First-principles data

vdW-DF2 gives tetragonal Hg$_2$SiS$_4$ (I$\bar{4}$2m) a direction-averaged hole mass m$_h$ (harmonic mean) of 1.127 m_e, a Hill-averaged shear modulus G$_H$ of 12.52 GPa, a Hill-averaged Young's modulus of 33.94 GPa, a C11 of 48.10 GPa and a C12 of 30.06 GPa.
r²SCAN predicts that orthorhombic HgBe$_3$S$_3$Se (Pmm2) has a direction-averaged hole mass m$_h$ (harmonic mean) of 0.496 m_e, a Hill-averaged shear modulus G$_H$ of 43.01 GPa, a Hill-averaged Young's modulus of 109.9 GPa, a Voigt-Reuss-Hill Poisson ratio ν$_{VRH}$ of 0.277 and a v$_L$ (polycrystal) of 5.424 km s⁻¹.
vdW-DF-C09 predicts that Pb2CPNIBr (Pm) has a direction-averaged hole mass m$_h$ (harmonic mean) of 0.755 m_e.
GGA-PBEsol predicts that triclinic Cs$_2$AlInC$_4$O$_{12}$ (P$\bar{1}$) (fixed Cs$_2$AlGaC$_4$O$_{12}$ cell) (remark: doubtful) has a direction-averaged hole mass m$_h$ (harmonic mean) of 3.677 m_e.
HSE gives trigonal RbAgSiBr$_6$ (P312) (remark: doubtful) a direction-averaged hole mass m$_h$ (harmonic mean) of 3.715 m_e.
r²SCAN predicts that K5CuSb2 (R-3m) (remark: doubtful) has a direction-averaged hole mass m$_h$ (harmonic mean) of 1.132 m_e.
HSE predicts that orthorhombic Ca$_2$LaCuSe$_4$ (Cmmm) (remark: doubtful) has a direction-averaged hole mass m$_h$ (harmonic mean) of 0.500 m_e.
GGA-PBEsol predicts that tetragonal BaZrN$_2$ (P4/nmm) (+3% axial strain along [001] at fixed cross-section) has a direction-averaged hole mass m$_h$ (harmonic mean) of 0.470 m_e, an E$_{strained}$ − E$_{unstrained}$ of 5.974 meV per atom and a uniaxial stress (tension positive) of 3.621 GPa.
GGA-PBEsol gives trigonal Ge$_3$SeTe$_2$ (P3m1) (remark: doubtful) a direction-averaged hole mass m$_h$ (harmonic mean) of 0.078 m_e.
r²SCAN predicts that orthorhombic BaLi$_4$Se$_3$ (Cmcm) has a direction-averaged hole mass m$_h$ (harmonic mean) of 0.742 m_e.
r²SCAN predicts that stannite-type Cu$_2$CdSiTe$_4$ ((110)-plane biaxial strain: +2.4%) has a direction-averaged hole mass m$_h$ (harmonic mean) of 0.194 m_e, an E$_{strained}$ − E$_{unstrained}$ of 9.486 meV per atom and a mean in-plane stress (negative in compression) of 2.258 GPa.
GGA-PBEsol gives YScCu2O4 (P-3m1) (-2.4% biaxial strain in the (0001) plane) (remark: doubtful) a direction-averaged hole mass m$_h$ (harmonic mean) of 1.598 m_e.
r²SCAN predicts that monoclinic Cd$_3$Zn$_4$SSe$_6$ (Cm) (+1.5% axial strain along [010] at fixed cross-section) has a direction-averaged hole mass m$_h$ (harmonic mean) of 0.312 m_e, an E$_{strained}$ − E$_{unstrained}$ of 1.367 meV per atom and a uniaxial stress (tension positive) of 1.370 GPa.
r²SCAN gives cubic SnHg$_3$S$_4$ (P$\bar{4}$3m) a direction-averaged hole mass m$_h$ (harmonic mean) of 0.918 m_e.
HSE gives rhombohedral Ag$_3$GeF$_7$ (R3m) (remark: doubtful) a direction-averaged hole mass m$_h$ (harmonic mean) of 3.416 m_e.
HLE17 predicts that tetragonal KF$_5$ (I4$_1$/amd) (remark: doubtful) has a direction-averaged hole mass m$_h$ (harmonic mean) of 0.592 m_e.
LDA predicts that orthorhombic Sc$_2$Se$_3$ (Fddd) (uniaxial [001] strain of +1.5%) has a direction-averaged hole mass m$_h$ (harmonic mean) of 0.333 m_e.
GGA-PBEsol predicts that CdGe3Se2Te2 (R3m) (remark: doubtful: the gap is so narrow that the bands may be inverted) has a direction-averaged hole mass m$_h$ (harmonic mean) of 0.188 m_e.
LDA gives In2GaAlP4 (R3m) (+1.6% biaxial strain in the (0001) plane, other dimensions held) a direction-averaged hole mass m$_h$ (harmonic mean) of 0.181 m_e.
SCAN+rVV10 predicts that CaIn2O4 (R-3m) has a direction-averaged hole mass m$_h$ (harmonic mean) of 1.884 m_e.
GGA-PBEsol gives monoclinic Na$_2$Au$_2$SeS$_5$ (C2) (remark: doubtful) a direction-averaged hole mass m$_h$ (harmonic mean) of 1.371 m_e.
rev-vdW-DF2 predicts that In3GaSe3S (Cm) has a direction-averaged hole mass m$_h$ (harmonic mean) of 0.138 m_e.
LAK predicts that SrPb2SnTe3S (Pm) (-1% uniaxial strain along [100]) has a direction-averaged hole mass m$_h$ (harmonic mean) of 0.145 m_e.
r²SCAN gives Mg4SSe2Te (I-42m) a direction-averaged hole mass m$_h$ (harmonic mean) of 0.772 m_e.
vdW-DF2 predicts that CSe2 (Pa-3) (at 1.5 GPa) has a direction-averaged hole mass m$_h$ (harmonic mean) of 1.055 m_e.
rev-vdW-DF2 gives triclinic C$_{12}$H$_{12}$Cl$_4$N$_2$Pd (P$\bar{1}$) (remark: doubtful) a direction-averaged hole mass m$_h$ (harmonic mean) of 2.674 m_e.
vdW-DF3-opt1 gives monoclinic Ba$_2$SbTaO$_6$ (C2/m) (remark: doubtful) a direction-averaged hole mass m$_h$ (harmonic mean) of 0.342 m_e.
LDA predicts that monoclinic Ge$_4$H$_8$N$_2$S$_2$ (C2/c) has a direction-averaged hole mass m$_h$ (harmonic mean) of 2.294 m_e.
optPBE-vdW predicts that monoclinic Na$_2$ScAsSe$_2$S$_2$ (P2/m) has a direction-averaged hole mass m$_h$ (harmonic mean) of 0.428 m_e.
TASK gives SeOH2 (Pca21) a direction-averaged hole mass m$_h$ (harmonic mean) of 1.858 m_e.
GAM gives triclinic BiSe$_2$ (P$\bar{1}$) a direction-averaged hole mass m$_h$ (harmonic mean) of 0.367 m_e.
r²SCAN gives tetragonal SiO$_2$ (I4/m) (remark: doubtful) a direction-averaged hole mass m$_h$ (harmonic mean) of 3.405 m_e.